## CdFe4V2O12 (P63/mmc)
r²SCAN+U results
energy of formation: -1.86 eV/atom

## Ag1 Ta2 Te6 Y1 (No. 2)
r²SCAN+rVV10 results
net moment: 0.00 μB/atom

## O1 Sr1 (No. 220)
DD-r²SCANH with spin-orbit coupling results
computed band gap: 5.06 eV
expt.: O1 Sr1 (Fm-3m): band gap 5.8 eV

## B2 Be1 Hf1 (No. 62)
DFT (r2SCAN) results
bulk modulus: 192 GPa